We ran optB88-vdW on SnPtS4 (No. 164) and found that its electron effective mass m* is 0.45 m0. When Mg6S5 (No. 12) is calculated with PBEsol (remark: doubtful), the electron effective mass m* is 0.29 m0. We ran PBEsol on CdHgZnTe3 (Imm2) (remark: doubtful: the gap is so narrow that the bands may be inverted) and found that its electron effective mass m* is 0.02 m0. We ran PBEsol on ordered Ba0.5Sr1.5H3Br (No. 8) (remark: doubtful) and found that its electron effective mass m* is 0.51 m0. We ran HSE06 on CaLi4P2 (R-3m) and found that its electron effective mass m* is 0.41 m0. We ran PBEsol on HgBiSbF8 (No. 8) and found that its electron effective mass m* is 1.50 m0. We ran PBEsol on ordered In0.6Al0.4P0.8As0.2 (No. 160) and found that its electron effective mass m* is 0.09 m0. When SrPtAs2O8 (No. 12) is calculated with PBEsol (remark: doubtful), the electron effective mass m* is 1.52 m0. We ran r²SCAN+rVV10 on KRbTe (No. 216) and found that its electron effective mass m* is 0.31 m0. When BaCu2GeSe4 (No. 23) is calculated with HSE06, the electron effective mass m* is 0.38 m0. When ordered Mg0.25Cd0.25Hg0.5S (No. 156) is calculated with r2SCAN, the electron effective mass m* is 0.11 m0. We ran LDA on ordered Cs0.5Rb1.5Te (No. 115) and found that its electron effective mass m* is 0.29 m0.